First-principles data

* HfAuGa in F-43m: RPA@r²SCAN E_form -0.46 eV/atom
* Pb2CdSnSe4 in P2/m: DFT (LDA) (remark: doubtful: it includes the strain energy of another functional's geometry) E_form -0.45 eV/atom
* Sc3Ru2Co in P4/mmm: DFT-PBEsol E_form -0.46 eV/atom
* HfTaTe2Se2 in Cm: r²SCAN+rVV10 E_form -0.92 eV/atom
* Ti3MoCu2 in P4/mmm: DFT-HSE06 (remark: doubtful: it includes the strain energy of another functional's geometry) E_form -0.02 eV/atom
* ZrTiSiGe in Pmmm, 1 + 1 superlattice: WC E_form -0.57 eV/atom
* LiNaNb2Se6 in Amm2: AM05 (remark: doubtful: it includes the strain energy of another functional's geometry) E_form -0.62 eV/atom
* Ti2SiGe in Pmc2_1, 1 + 1 superlattice: SCAN (remark: doubtful: it includes the strain energy of another functional's geometry) E_form -0.71 eV/atom
* Ag2BiSb in Pmma, 1 + 1 superlattice: PET-OMAD-S (machine-learned potential) (remark: doubtful: it relaxed to a cell whose proportions differ from the given one's by over 8%) E_form 0.06 eV/atom
* Hg4SrBiAs in R-3m, 2 + 2 superlattice: PET-OMAD-S (machine-learned potential) E_form -0.22 eV/atom
* W2IrPt5 in Amm2: PET-OMat-S (machine-learned potential) E_form -0.21 eV/atom
* BaCo2Ga2 in I4/mmm: PET-OMat-S (machine-learned potential) E_form -0.15 eV/atom
* W4Co in I4/m: DFT-PBEsol E_form 0.20 eV/atom
* Zr2SnPt in Amm2, 1 + 1 superlattice: MACE-MPA-0 (machine-learned potential) E_form -0.73 eV/atom
* Ti2Al3Pt3 in R-3m, 1 + 1 superlattice: DFT-HSE06 E_form -0.87 eV/atom
* HfScRu in Pmmm, 1 + 1 superlattice: rSCAN (remark: doubtful: it includes the strain energy of another functional's geometry) E_form -0.49 eV/atom